Simulation summary

Compound; Case; Theory; Remark; Distance from the attacked P to the leaving O [Å]; Distance from the attacked P to the molecule's F [Å]; Distance from the molecule's F to the transferred H [Å]; Distance from the leaving O to the transferred H [Å]
P-doped amorphous SiO2 (PSG) with eight Si atoms for every P atom (simulation cell Si32P4O74); reaction P-O + HF → P-F + H-O of one molecule with one P-O bond, at one 1.59 Å bond picked for a low product, with the attacked P bonded to 4 O, and the leaving O to 2 P at an angle of 132° to the bond, with the molecule beside it, before it reacts; r2SCAN+rVV10; the glass is a bond-switching model; 1.58; 3.61; 0.97; 3.29